Simulation summary

compound, symmetry, system, theory, remark, calculated G0W0 direct quasiparticle gap [eV]
NdBiAl2O6, R3, gap: G0W0, G₀W₀@r2SCAN, 4f levels left out, 4.88
SrSnGeO₅, No. 15, -, G₀W₀@r2SCAN, -, 5.30
Si₂ON₂, No. 36, -, G₀W₀@r2SCAN, -, 7.71
Sr₂Si₅N₈, No. 9, -, G₀W₀@r2SCAN, -, 5.47
half-Heusler ZrCoBi, -, -, G₀W₀@r2SCAN, -, 1.73
C3H8ON2F, P1, -, G₀W₀@r2SCAN, -, 8.97